{"compound": "Ru_W in a-W64B20N16", "system": "site-averaged", "method": "RPBE on r2SCAN geometries", "remark": "not checked against measurements; a learned potential made the glass; sites were chosen for an easy hop of the host's atom", "binding energy with an adjacent tungsten vacancy, positive when binding is favorable [eV]": -0.08, "E_m into a neighbouring V_W [eV]": 0.69, "E_a(vacancy hop) − E_a(W self-hop), from barrier difference minus vacancy binding [eV]": 0.01}
{"compound": "Al on W's site in amorphous W39Si23N38", "system": "mean over sites", "method": "RPBE on r2SCAN geometries", "remark": "not checked against measurements; a learned potential made the glass; some hops don't start from their lowest state; sites were chosen for an easy hop of the host's atom", "binding energy with an adjacent tungsten vacancy, positive when binding is favorable [eV]": 0.00, "E_m into a neighbouring V_W [eV]": 0.39, "E_a(vacancy hop) − E_a(W self-hop), from barrier difference minus vacancy binding [eV]": -0.89}
{"compound": "Sn_W in a-W2C", "system": "site-averaged", "method": "r2SCAN", "remark": "not checked against measurements; a learned potential made the glass; some hops differ from the host atom's; only 2 sites gave a value; sites were chosen for an easy hop of the host's atom", "binding energy with an adjacent tungsten vacancy, positive when binding is favorable [eV]": 0.02}
{"compound": "Ru_W in a-W4N", "system": "site-averaged", "method": "r2SCAN", "remark": "not checked against measurements; a learned potential made the glass; sites were chosen for an easy hop of the host's atom", "binding energy with an adjacent tungsten vacancy, positive when binding is favorable [eV]": -0.07, "E_m into a neighbouring V_W [eV]": 0.78, "E_a(vacancy hop) − E_a(W self-hop), from barrier difference minus vacancy binding [eV]": 0.04}
{"compound": "Nb on W's site in amorphous WN", "system": "mean over sites", "method": "PBEsol on r2SCAN geometries", "remark": "not checked against measurements; a learned potential made the glass; sites were chosen for an easy hop of the host's atom", "binding energy with an adjacent tungsten vacancy, positive when binding is favorable [eV]": -0.15, "E_m into a neighbouring V_W [eV]": 0.93, "E_a(vacancy hop) − E_a(W self-hop), from barrier difference minus vacancy binding [eV]": -0.12}
{"compound": "Rh_W in a-WN", "system": "site-averaged", "method": "PBEsol on r2SCAN geometries", "remark": "not checked against measurements; a learned potential made the glass; some hops differ from the host atom's; sites were chosen for an easy hop of the host's atom", "binding energy with an adjacent tungsten vacancy, positive when binding is favorable [eV]": -0.22}
{"compound": "Sb_W in a-WN", "system": "site-averaged", "method": "RPBE on r2SCAN geometries", "remark": "not checked against measurements; a learned potential made the glass; some hops differ from the host atom's; only 1 site gave a value; sites were chosen for an easy hop of the host's atom", "binding energy with an adjacent tungsten vacancy, positive when binding is favorable [eV]": 0.04, "E_a(vacancy hop) − E_a(W self-hop), from barrier difference minus vacancy binding [eV]": -1.07}
{"compound": "Ta_W in a-WSi2", "system": "site-averaged", "method": "RPBE on r2SCAN geometries", "remark": "not checked against measurements; a learned potential made the glass; sites were chosen for an easy hop of the host's atom", "binding energy with an adjacent tungsten vacancy, positive when binding is favorable [eV]": -0.10, "E_m into a neighbouring V_W [eV]": 1.74, "E_a(vacancy hop) − E_a(W self-hop), from barrier difference minus vacancy binding [eV]": -0.40}
{"compound": "Cu on W's site in amorphous WN", "system": "mean over sites", "method": "PBEsol on r2SCAN geometries", "remark": "not checked against measurements; a learned potential made the glass; some hops differ from the host atom's; only 2 sites gave a value; sites were chosen for an easy hop of the host's atom", "binding energy with an adjacent tungsten vacancy, positive when binding is favorable [eV]": 0.00}
{"compound": "Zr_W in a-W2N", "system": "site-averaged", "method": "r2SCAN", "remark": "not checked against measurements; a learned potential made the glass; some hops differ from the host atom's; sites were chosen for an easy hop of the host's atom", "binding energy with an adjacent tungsten vacancy, positive when binding is favorable [eV]": 0.56}
{"compound": "Bi_W in a-WN", "system": "site-averaged", "method": "r2SCAN", "remark": "not checked against measurements; a learned potential made the glass; some hops differ from the host atom's; only 2 sites gave a value; sites were chosen for an easy hop of the host's atom", "binding energy with an adjacent tungsten vacancy, positive when binding is favorable [eV]": 1.06}
{"compound": "Rh_W in a-WSi2", "system": "site-averaged", "method": "RPBE on r2SCAN geometries", "remark": "not checked against measurements; a learned potential made the glass; sites were chosen for an easy hop of the host's atom", "binding energy with an adjacent tungsten vacancy, positive when binding is favorable [eV]": 0.31, "E_m into a neighbouring V_W [eV]": 1.59, "E_a(vacancy hop) − E_a(W self-hop), from barrier difference minus vacancy binding [eV]": -0.95}